{"compound": "beta-Ga₂O₃", "space_group": "C2/m, no. 12", "system": "complex of a sulfur substitutional on oxygen and a gallium interstitial", "method": "hybrid DFT (HSE06)", "remark": "at or just beyond a band edge in HSE06", "transition level above valence band (+1/-1) [eV]": 4.50, "transition level below conduction band (+1/-1) [eV]": -0.31}
{"compound": "sillenite Bi₁₂SiO₂₀", "system": "bismuth vacancy", "method": "r²SCAN with HSE06 band edges", "transition level above valence band (+2/+1) [eV]": 0.57, "transition level below conduction band (+2/+1) [eV]": 3.04, "transition level above valence band (+1/-3) [eV]": 1.14, "transition level below conduction band (+1/-3) [eV]": 2.47}
{"compound": "AlYTeO₆", "space_group": "P3̄1c, no. 163", "system": "tellurium vacancy", "method": "r²SCAN with HSE06 band edges", "transition level above valence band (+1/0) [eV]": 2.30, "transition level below conduction band (+1/0) [eV]": 3.34, "transition level above valence band (0/-1) [eV]": 2.42, "transition level below conduction band (0/-1) [eV]": 3.22, "transition level above valence band (-1/-2) [eV]": 3.02, "transition level below conduction band (-1/-2) [eV]": 2.61}
{"compound": "aragonite-type SrCO₃", "system": "fluorine substitutional on oxygen, 4c lattice site at (0.1, 0.25, 0.59) in reduced coordinates", "method": "hybrid DFT (HSE06)", "remark": "further charges may be stable", "transition level above valence band (+1/-1) [eV]": 3.46, "transition level below conduction band (+1/-1) [eV]": 2.98}